Calculated properties

crystal & space group & theory & remark & result & experimental value \\
\hline
thallium barium copper sulfide (TlBaCuS₃) & Cmcm & r2SCAN meta-GGA & - & mean atomic volume 23.4 Å3/atom & - \\
lithium actinium osmium oxide (LiAc₂OsO₆) & P2₁/c & r2SCAN meta-GGA & - & calculated E_g^dir 1.15 eV & - \\
LuOF & F-43m & r²SCAN+rVV10 & - & formation energy -4.14 eV per atom & - \\
rubidium barium niobium oxide (RbBa₂Nb₃O₁₀) & P1 & DFT (PBEsol) & - & formation energy -2.83 eV per atom & - \\
POBr3 & Pnma & HSE06+D3 & - & net magnetic moment μ 0.00 Bohr magnetons per atom & - \\
Sr4Fe3SnO12 & Im-3 & DFT (PBE) & - & net magnetic moment μ 0.60 Bohr magnetons per atom & - \\
AlSiTe₃ & R-3 & HSE06 hybrid DFT & - & calculated E_g^dir 1.95 eV & - \\
NdIr4B4 & P42/n & DFT (PBE) & 4f levels left out & calculated band-gap energy 0.00 eV & - \\
Pb2FeNbO6 & Amm2 & r²SCAN+U & - & largest atomic magnetic moment 3.90 μB; magnetization 0.00 T; energy by which FM order is favored over the best competing order -166 meV per magnetic atom & PbFe0.5Nb0.5O3 (alloy, rhombohedral perovskite, R3): ordered moment = 0.8 μB (polycrystal, for Fe, 77 K, neutron diffraction) \\
potassium magnesium chromium fluoride (KMgCrF₆) & R-3m & r²SCAN+U & - & calculated E_g^dir 3.89 eV & - \\
potassium lithium rhodium chloride (K₂LiRhCl₆) & P-3m1 & r²SCAN+rVV10 & - & mass density 2.82 g/cc; ΔE vs. competing phases -5 meV/atom; cohesion energy 3.46 eV per atom & - \\
CoMnS2 & R3m & r²SCAN+rVV10 & - & mass density 3.85 g/cc; cohesion energy 4.43 eV per atom & - \\
lithium indium fluoride (Li₄InF₇) & F-43m & r2SCAN meta-GGA & - & net magnetic moment μ 0.00 Bohr magnetons per atom & - \\
strontium lead vanadium oxide (SrPbV₂O₆) & I4mm & r²SCAN+U & - & formation energy -2.47 eV per atom & - \\
sodium manganese chloride (Na₃Mn₂Cl₈) & C2/c & HSE06 hybrid DFT & - & formation energy -1.61 eV per atom & - \\
SrTl intermetallic & Pm-3m & the RPA on formation and cohesion (on PBEsol's orbitals) & - & RPA formation energy -0.46 eV per atom; RPA cohesive energy 2.28 eV per atom & - \\